Simulation summary

With PBEsol ΔSCF on r²SCAN+rVV10 geometries, we obtain for a surface Co atom (bonded to 9 Co, and to Br of the adsorbate; 0.1 Å above the adsorbate-free surface's top heavy atom; one of 3 alike) beside reacted HBr (split into Br (on Co) and H (on Co)) on clean Co(0001) (surface coverage 1.19 nm⁻²) (remark: other products may be lower; about the mean of a spin-split line) a Co 2p3/2 core-level shift with respect to the substrate line of -0.21 eV.